Calculated properties

A surface Pd atom (bonded to 9 Pd, and to W of the adsorbate; 0.1 Å above the adsorbate-free surface's top heavy atom; one of 2 alike) beside the adsorbed product of the step WCl5 → WCl4* + Cl* on clean Pd(111) surface (adsorbed at an areal density of 0.95/nm²) was studied in r2SCAN on r2SCAN+rVV10 geometries (remark: the product may have lower forms), where its Bader charge of Pd (ground state) equals 0.01 e, its Bader charge of Pd (with the core hole, counting its charge) equals 0.22 e and its range of the initial-state Pd 3d5/2 shifts over the like atoms (highest less lowest) equals 0.09 eV.